Computed values

According to HISS, a (001) slab of tetragonal ZrIr$_2$ in I4$_1$/amd (18.5 Å slab) (remark: doubtful: it includes the strain energy of another functional's geometry) has a surface energy γ of 2.88 J/m^2.

At the HSE06 hybrid DFT level, a (001) slab of orthorhombic GaAl$_2$PAs$_2$ in Immm (5.7 Å slab) (remark: doubtful: it includes the strain energy of another functional's geometry) shows a surface energy γ of 0.89 J/m^2.

According to BEEF-vdW, a (10$\bar{1}$0) slab of hexagonal MoNi$_3$ in P6$_3$/mmc (13.0 Å slab) (remark: doubtful: it includes the strain energy of another functional's geometry) has a surface energy γ of 2.32 J/m^2.

At the GGA-PBEsol level, a (110) slab of cubic MgHfPtPd in F$\bar{4}$3m (6.8 Å slab) shows a surface energy γ of 1.52 J/m^2.

According to SevenNet-0 (machine-learned potential), a (110) slab of tetragonal IrCoAl$_2$ in P4/mmm (4.1 Å slab) has a surface energy γ of 2.04 J/m^2.

According to GGA-PBEsol, a (001) slab of orthorhombic BaPdZn$_2$ in Cmcm (7.6 Å slab) has a surface energy γ of 0.78 J/m^2.

According to HSEsol, the (110) surface of CuInSn2 in P4/mmm (9.1 Å film) (remark: doubtful: it includes the strain energy of another functional's geometry) has a surface energy γ of 0.47 J/m^2.

According to MACE-MPA-0 (machine-learned potential), a (010) slab of monoclinic Rb$_2$P$_2$MnS$_6$ in P2$_1$/c (12.2 Å slab) has a surface energy γ of 0.14 J/m^2.

At the SG4 level, the (0001) surface of Sr3IrN3 in P63/m (10.5 Å film) (remark: doubtful: it includes the strain energy of another functional's geometry) shows a surface energy γ of 0.66 J/m^2.

At the PET-OMat-S (machine-learned potential) level, a (100) slab of monoclinic Au$_3$InSbBi in P2$_1$/m (14.8 Å slab) shows a surface energy γ of 0.30 J/m^2.

At the TM level, a (11$\bar{2}$0) slab of trigonal BaIrGaO$_6$ in P312 (10.4 Å slab) (remark: doubtful: it includes the strain energy of another functional's geometry) shows a surface energy γ of 0.65 J/m^2.

According to HSE06 hybrid DFT, a (100) slab of tetragonal SrIrGe$_3$ in I4mm (6.7 Å slab) (remark: doubtful: it includes the strain energy of another functional's geometry) has a surface energy γ of 0.97 J/m^2.

At the GGA-PBEsol level, a (10$\bar{1}$0) slab of trigonal MgCd$_2$Zn$_3$S$_6$ in P31m (5.9 Å slab) shows a surface energy γ of 0.43 J/m^2.

At the vdW-DF3-opt1 level, a (001) slab of monoclinic Ba$_2$Sr$_3$Ca$_4$ in C2/m (8.6 Å slab) (remark: doubtful: it includes the strain energy of another functional's geometry) shows a surface energy γ of 0.45 J/m^2.

At the GGA-PBEsol level, the (311) surface of L12 Pt3Sn in Pm-3m (6.0 Å film) shows a surface energy γ of 1.77 J/m^2.

At the HISS level, a (100) slab of tetragonal EuGa$_4$ in I4/mmm (6.5 Å slab) (remark: doubtful: it includes the strain energy of another functional's geometry) shows a surface energy γ of 0.81 J/m^2.